DFT results

HfO2 (space group Pca2_1, orthorhombic), substitutional titanium on the hafnium site neighboring substitutional fluorine on the oxygen site, most stable configuration of each charge state | r2SCAN (remark: the supercell may bias an open shell's anisotropy; not checked against measurements) | lowest principal value of the elastic dipole (positive if it expands the crystal) (charge 0) -4.2 eV | middle principal value of the elastic dipole (positive if it expands the crystal) (charge 0) -1.4 eV | highest principal value of the elastic dipole (positive if it expands the crystal) (charge 0) 0.3 eV
dissociative attachment process e + ReO2H → H⁻ + ReO2 in the gas phase | CCSD(T)//ωB97X-D3(BJ) (remark: not checked against measurements; a ground state's spin is unsure) | thermochemical threshold energy at 0 K 2.53 eV
gaseous LuI2⁻, anion of: lutetium diiodide | ωB97M-V//ωB97X-D3(BJ) | ground-state spin multiplicity 1
Cu (space group Fm-3m), open step along [11-2] on the (111) surface, unreconstructed, one layer high, from the vicinal (354) surface with terraces 10.1 Å wide, for the Cu atom with 8 neighbours within 3.03 Å | PBEsol | outward displacement from the bulk site (normal to the vicinal surface) -0.08 Å | mean change in its bond lengths from the bulk -1.2 % | centre of its occupied d states (relative to the Fermi level) -2.51 eV
the aqueous cleavage of the Al-N bond of Al(OH)2(H2O)-NHAl(OH)2(H2O) (a cluster model of AlN) by HF2⁻ with NH4⁺, 3 further explicit waters, etchant at 1 mol/L, its parts already together, a path on which the metal first binds the new group | ωB97M-V/SMD//B3LYP-D4 (remark: this method missed its lab check; the metal has fewer neighbors than in many solids, so may react far more easily than its film; the metal may hold too few waters; ωB97M-V's barriers on metals are below measured ones; forms with a further bridge, which can be much lower, were left out) | Gibbs energy barrier at 25 °C (largest rise from the reactants or any minimum reached first) 41.7 kJ/mol | log10 of the Eyring rate per bond in s⁻¹ (25 °C, 1 mol/L of preassociated etchant) 5.5
titanium-doped ZrO2, antipolar orthorhombic phase (Pbca), dopant concentration 6.25% of cation sites, polar-phase (111) in-plane lattice, ε∥ = -2%, this phase in its lowest-energy epitaxial orientation, single quasirandom Zr30Ti2O64 supercell | r2SCAN (remark: not checked against measurements) | energy relative to the polar Pca21 film -16.5 meV per formula unit
ZrN (space group Fm-3m), Cu migration by the vacancy mechanism, on N's site, paired with a vacancy of N | RPBE on r2SCAN geometries (remark: not checked against measurements) | solute-vacancy binding energy (positive if they attract) 0.08 eV
Si0.5Ge0.5(100)-p(2×2) (bare surface, buckled dimers), reaction SiCl4 → SiCl3* + Cl*, 1.22 nm² periodic slab model | r2SCAN+rVV10 (remark: one random arrangement of the alloy; the saddle covers only part of the step) | Si-Ge distance at the transition state (a bond that the reaction forms) 2.80 Å | Cl-Si distance at the transition state (a bond that the reaction forms) 3.80 Å | Si-Cl distance at the transition state (a bond that the reaction breaks) 2.07 Å | lower bound on the transition state's imaginary frequency 54 cm-1
amorphous SiO2 with 4.1 OH per nm², reaction O-H* + Ru(dmbd)(CO)3 → O-Ru(CO)3(dmbd·H)* (Ru(dmbd)(CO)3 = tricarbonyl(2,3-dimethylbutadiene)ruthenium) at a full inhibitor layer of (dimethylamino)trimethylsilane (bound by SiMe3(NMe2) + H* → SiC3H9* + C2H7N; 2.8 per nm²), 1.45 nm² cell | optB88-vdW//r2SCAN+rVV10 (remark: not checked against measurements; a higher saddle may lie on the way; one patch of a glass that a learned potential made; the slab has a lower form) | transition-state energy (relative to the separated reactants) 2.84 eV | activation barrier (from the adsorbed state) 3.61 eV
Si(100)-(2×1), with one H on each dimer atom, O atom (in C2HF3O2; bonded to H and C) of reacted CF3COOH (inserted into a surface Si-Si bond), coverage 0.85 per nm² | r2SCAN+rVV10 (remark: other products may be lower) | bond length O-H 0.97 Å | bond length O-C 1.41 Å | height above the adsorbate-free surface's top heavy atom 1.7 Å
gas-phase dissociation InCpMe → InCp + CH3 | PBE0-D3(BJ)//ωB97X-D3(BJ) (remark: not checked against measurements) | bond dissociation energy at 0 K 0.22 eV
gas-phase dissociative ionization e⁻ + SnF4(OMe2) → SnF4⁺ + Me2O + 2 e⁻ | ωB97M-V//ωB97X-D3(BJ) (remark: not checked against measurements) | thermochemical threshold energy at 0 K 14.94 eV
clean Ti-terminated TiN(111) surface with an adsorbed Pd_2 cluster, most stable cluster geometry obtained, surface reaction not included | RPBE (remark: the same calculation in r2SCAN+rVV10 missed its lab check; the slab's magnetism may be an artefact; this method wrongly makes the bulk metal magnetic) | energy per atom relative to the bulk metal -0.95 eV
Al2MgO4(311) slab (space group Fd-3m, cubic), spinel structure, 14.6 Å slab, relaxed in the 1×1 cell, a cut that shares one atomic plane's atoms between the two sides, with O outermost on both sides, on one of the slab's two faces, for the outermost O atom | r2SCAN (remark: may depend on the slab's thickness) | outward displacement from the bulk site (the lower of its 2 distinct values) 0.00 Å | outward displacement from the bulk site (the higher of its 2 distinct values) 0.15 Å | lateral displacement from the bulk site (the lower of its 2 distinct values) 0.37 Å | lateral displacement from the bulk site (the higher of its 2 distinct values) 0.86 Å | Bader charge (the lower of its 2 distinct values) -1.65 e | Bader charge (the higher of its 2 distinct values) -1.60 e
the gas-phase reaction NCl → N + Cl | ωB97M(2)//PBE0-D3(BJ) (remark: not checked against measurements) | bond dissociation enthalpy at 298 K 259.3 kJ/mol
isolated neutral Sn–Sn diatomic system, lowest-energy electronic solution found, vs. two non-interacting atoms | scalar-relativistic PBE0 (remark: not checked against measurements) | interaction energy (0.8 Å apart) 708.2 eV | interaction energy (0.9 Å apart) 452.6 eV | interaction energy (1 Å apart) 287.6 eV | interaction energy (1.1 Å apart) 182.2 eV | interaction energy (1.2 Å apart) 115.9 eV | interaction energy (1.3 Å apart) 74.44 eV
hcp Ru (10-13)[1-210] symmetric tilt grain boundary containing Mn, 1 solute atom per 0.67 nm² | RPBE (remark: only its sign in r2SCAN was checked against measurements) | Rice-Wang change in the work of separation per solute atom (negative if embrittling) (solute left where the cleavage finds it) -0.29 eV
bare GaAs(110) surface, surface Ga atom (bonded to 3 As, and to C of the adsorbate; 0.1 Å below the adsorbate-free surface's top heavy atom) beside reacted InMe3 (split into C2H6In (on As) and CH3 (on Ga)), 0.74 nm⁻² coverage | HSE06 ΔSCF on r2SCAN+rVV10 geometries (remark: its lab check passed, but had no case like this; its calibration, in a metal, may not carry over; other products may be lower) | core-level Ga 2p3/2 binding energy (from the vacuum level of the adsorbate-free surface, calibrated to one measured line) 1121.41 eV
substitutional hydrogen on an oxygen site, H_O, in amorphous indium gallium zinc oxide (In:Ga:Zn = 5:1:6), total charge 0, r(H–Zn)₁ = 1.59 Å, r(H–Zn)₂ = 1.70 Å, r(H···O) = 2.48 Å to the nearest O | r2SCAN (remark: a learned potential made the glass) | Bader charge of H -0.40 e
CH2CNCH* dissociation to CH2CNC* + H* at the (111) surface of iridium | optB88-vdW//rev-vdW-DF2 (remark: the same calculation in rev-vdW-DF2 missed its lab check) | activation barrier from the adsorbed reactant 0.81 eV
TiAlN2 (space group I41/amd), F trapped at a vacancy of Ti | RPBE on rescaled r2SCAN geometries (remark: not checked against measurements; the lone vacancy reconstructs, with one Al atom moved from its own site to a site of Ti) | log10 of the vacancies per host atom needed to trap half of the F (100 °C) -14.8 | log10 of the vacancies per host atom needed to trap half of the F (400 °C) -8.3 | log10 of the vacancies per host atom needed to trap half of the F (800 °C) -5.3
the first transition state in the aqueous cleavage of the Si-O bond of Si(OH)3-OSi(OH)3 (a cluster model of SiO2) by OH⁻, 1 further explicit water, etchant at 1 mol/L, associative path; at this point: Si-O forms | B3LYP-D4/C-PCM | Si-O distance (bond to the leaving group) 1.649 Å | magnitude of the imaginary frequency 223 cm-1 | Si-O distance (forming bond) 2.314 Å | angle between the forming bond and the bond to the leaving group 83 degrees
wurtzite Zn0.67Mg0.33O:Sc with 4.17% cation-site substitution and 2.08% of cation sites vacant for charge compensation, fully relaxed, single Zn29Mg16Sc2O48 SQS, single domain | PBEsol (remark: the same calculation in r2SCAN+rVV10 missed its lab check) | piezoelectric constant d31 -9.7 pm/V | piezoelectric constant d15 -9.9 pm/V
L12 Ni3Si(111) with a flat, clean surface, minimal surface repeat unit | LAK + Boltzmann transport (remark: the same calculation in r2SCAN missed its lab check on pure metals) | diffuseness 1 - p of electron scattering (share of drift momentum lost, 0 if specular) 0.652 | added resistivity times thickness per surface of a thick film 29.65 μΩ cm nm | diffuseness 1 - p of electron scattering (share of drift momentum lost, 0 if specular) (before relaxation) 0.655 | added resistivity times thickness per surface of a thick film (if it were fully diffuse) 45.50 μΩ cm nm
amorphous hydrogenated silicon with 10 at.% hydrogen content (simulated as H12Si108), reaction Si-Si + H2 → Si-H + H-Si of one molecule with one Si-Si bond, at one representative 2.36 Å bond, attacked Si coordinated to 4 Si, leaving Si coordinated to 4 Si at 88°, 102° and 111° to that bond | rev-vdW-DF2 on r2SCAN+rVV10 geometries (remark: barely checked against measurements; a learned potential made the glass; other bonds change too; some cells of the glass have a lower form; probably about 0.2 eV too low, to judge by coupled cluster on molecules) | transition-state energy (relative to the free gas and the empty glass) 1.90 eV
RuF_ads + H_ads -> Ru_ads + HF_ads on RuAl(100) (Al-terminated) | optB88-vdW//rev-vdW-DF2 (remark: the same calculation in rev-vdW-DF2 missed its lab check; an earlier saddle may be higher) | activation barrier from the separately adsorbed reactants 1.42 eV
cyclo[CH2CH2CHCHCH]* decomposition to adsorbed cyclopentadiene and adsorbed atomic hydrogen on Si-terminated TaSi2(10-12) | r2SCAN+rVV10//rev-vdW-DF2 (remark: the same calculation in rev-vdW-DF2 missed its lab check) | activation barrier from the adsorbed reactant 1.16 eV
wz-Zn0.67Mg0.33O alloyed with S at an anion fraction of 2.08%, relaxed lattice parameters and positions (zero stress), one Zn32Mg16O47S SQS, no configurational averaging | LDA (remark: not checked against measurements) | lattice constant a 3.216 Å | lattice constant c 5.134 Å
rutile (TiO2), substitutional aluminum on the titanium site, charge +1, spin 1, about Cs symmetry, nucleus: O with 2 Ti at 1.87 to 2.06 Å and 1 Al at 1.92 Å, 2.66 Å from the atom with the most spin | HSE06 | isotropic ¹⁷O hyperfine coupling a -6.62 MHz | axial ¹⁷O hyperfine coupling b (A∥ = a + 2b) 2.66 MHz | quadrupole coupling eQVzz/h of ¹⁷O -2.10 MHz | field-gradient asymmetry η 0.69 | net spin on the atom (in its Voronoi cell) 0.057 electrons | net s spin on the atom (in its PAW sphere) 0.002 electrons
the gas-phase reaction La(OMe)3 + NH3 → La(NH2)(OMe)2 + MeOH | CCSD(T)//PBE0-D3(BJ) (remark: not checked against measurements) | reaction enthalpy at 298 K 84.3 kJ/mol
a-Si3N4 surface bearing 4.3 NH2 groups and 4.3 NH groups per nm², reaction N-H* + MoO2Cl2 → N-MoO2Cl* + HCl at a full inhibitor layer of 1,2-ethanedithiol (bound by ethanedithiol + NH2* → C2H5S2* + NH3; 3.4 per nm²), less one molecule per cell,, 10 Pa gas pressure, 1.16 nm² cell | transition-state theory on HSE06-D3(BJ)//r2SCAN+rVV10 (remark: not checked against measurements; an unconfirmed saddle; its edge-sharing tetrahedra may be unusually reactive; one patch of a glass that a learned potential made; the reference layer relaxed to a lower form; the slab has a lower form; with estimated vibrations) | log10 of the rate constant of the reaction from the adsorbed state in s⁻¹ (400 °C) 5.7
wurtzite GaN with Gd on 8.33% of the cation sites, (0001) film at +1% biaxial strain, one quasi-random Ga44Gd4N48 cell, lowest unconstrained path found for polarization reversal in 48 formula units | r2SCAN+rVV10 (remark: 4f levels left out) | volume per cation site (at the transition state) 24.33 Å³ | c/a ratio (at the transition state) 1.611 | calculated band gap (at the transition state) 1.97 eV